Calculated properties

Q: What does transition-state theory on ωB97M-V//r2SCAN+rVV10 give for the reaction Ga(C2H5)2* → GaC2H5* + H* + C2H4(g) (β-hydride elimination; the group's β H atom goes to a surface Al atom that is three or more bonds from its site) at two bonded surface atoms (Al-H and As-Ga(C2H5)2) on otherwise bare AlAs(110) (periodic surface cell, 1.36 nm²) (remark: not checked against measurements)?
A: The log10 of the rate constant of crossing the barrier in s⁻¹ (400 °C) is 2.0, the log10 of the rate constant of crossing the barrier in s⁻¹ (550 °C) is 3.9 and the log10 of the rate constant of crossing the barrier in s⁻¹ (700 °C) is 5.3.

Q: What does transition-state theory on RPBE//r2SCAN+rVV10 give for the reaction O-WF5* + iPrOH → O-WF4(OiPr)* + HF (co-reactant's ligand exchange; following O-H* + WF6 → O-WF5* + HF; the grafted W is bonded to one O of the surface) on α-cristobalite SiO2(101) surface with 4.9 single silanol groups/nm² (slab area 1.63 nm² per cell) (remark: r2SCAN+rVV10 missed its lab check on barriers)?
A: The log10 of the rate constant of crossing the barrier in s⁻¹ (from the adsorbed state, 300 °C) is 0.0 and the log10 of the rate constant of crossing the barrier in s⁻¹ (from the adsorbed state, 400 °C) is 1.8.

Q: What does transition-state theory on HSE06-D3(BJ)//r2SCAN+rVV10 with a ωB97M-V cluster correction give for the reaction Si-H* + WCl5 → Si-WCl4* + HCl (ligand exchange on a hydrogen-ended surface) on Si(100)-2×1 slab with the dangling bond of every dimer atom saturated by one H (slab area 1.18 nm² per cell) (remark: not checked against measurements)?
A: The log10 of the rate constant of crossing the barrier in s⁻¹ (from the adsorbed state, 300 °C) is 3.4 and the log10 of the rate constant of crossing the barrier in s⁻¹ (from the adsorbed state, 400 °C) is 4.9.

Q: What does transition-state theory on RPBE//r2SCAN+rVV10 give for the etch step *AlF + HF(g) → *AlF-F + H (on 1 O) (HF splitting its H-F bond; once the site has reacted with 1 HF) on amorphous-phase Al2O3 with a clean, unfunctionalized surface (at a site with one Al that starts bonded to F at 1.66, O at 1.71, O at 1.79 and O at 1.83 Å, 1.11 nm² cell) (remark: not checked against measurements; one patch of a glass that a learned potential made)?
A: The log10 of the rate constant of crossing the barrier in s⁻¹ (from the adsorbed state, 25 °C) is 9.3, the log10 of the rate constant of crossing the barrier in s⁻¹ (from the adsorbed state, 250 °C) is 10.8 and the log10 of the rate constant of crossing the barrier in s⁻¹ (from the adsorbed state, 600 °C) is 11.6.